Calculated properties

rhombohedral Tl8B2Se6BrCl (R3m) (wavelength: 1550) was studied in at 1550 nm, r2SCAN carried to HSE06's gap by Miller's rule, where its maximum phase-matched d_eff at 1550 nm equals 0.00 pm/V, its NLO FOM d²/n³ (phase-matched, 1550 nm) equals 0.00 pm²/V², its powder SHG coefficient at 1550 nm equals 21.07 pm/V and its largest nonlinear optical coefficient d at 1550 nm with all waves polarised in the same direction equals 26.78 pm/V.

monoclinic NaAsS2 (P21) (wavelength: 1550) was studied in at 1550 nm, r2SCAN carried to HSE06's gap by Miller's rule, where its maximum phase-matched d_eff at 1550 nm equals 5.77 pm/V, its NLO FOM d²/n³ (phase-matched, 1550 nm) equals 2.57 pm²/V², its powder SHG coefficient at 1550 nm equals 24.70 pm/V and its d_max (all polarizations parallel, 1550 nm) equals 55.06 pm/V.

LiNbO3-type ZnSnO3 (R3c) (wavelength: 1550) was studied in at 1550 nm, r2SCAN carried to HSE06's gap by Miller's rule, where its maximum phase-matched d_eff at 1550 nm equals 1.23 pm/V, its NLO FOM d²/n³ (phase-matched, 1550 nm) equals 0.19 pm²/V², its powder SHG coefficient at 1550 nm equals 1.12 pm/V and its d_max (all polarizations parallel, 1550 nm) equals 1.54 pm/V.